compound  case  functional  remark  result
methylated amorphous SiO<sub>2</sub> with 2.8 × 10¹⁴ Si-CH<sub>3</sub>/cm² and 1.4 × 10¹⁴ OH/cm² (SiOCH model)  reaction CH3O3S* + H* → MeSO3H at a full inhibitor layer of methanesulfonic acid (bound by MeSO3H + OH* → CH3SO3* + H2O; 0.7 per nm²), 1.45 nm² of surface per supercell  r2SCAN+rVV10  one patch of a glass that a learned potential made; the saddle may be that of another motion; the slab may have a lower form  Bader charge of the reacting Si atom at the transition state 3.34 e; Bader charge of the reacting H atom at the transition state 0.61 e
dissociative electron ionisation of an isolated CClBrI molecule into CClBr⁺, atomic iodine and 2 outgoing electrons  -  r2SCAN-D4//ωB97X-D3(BJ)  not checked against measurements  thermodynamic energy threshold E<sub>thr</sub> at 0 K 10.56 eV